Calculated properties

compound  symmetry  system  theory  remark  result
zinc-blende ZnSe  F-43m  Ga on Zn's site  DFT-r2SCAN  this charge state isn't settled  closest gallium–selenium distance, charge state 0 2.56 angstrom; off-center distance of the Ga dopant, charge state 0 0.11 angstrom
wurtzite CdSe  P6$_{3}$mc  Ga atom occupying a Cd lattice site (Ga$_\text{Cd}$)  r²SCAN+rVV10  -  closest gallium–selenium distance, charge state +1 2.44 angstrom; off-center distance of the Ga dopant, charge state +1 0.01 angstrom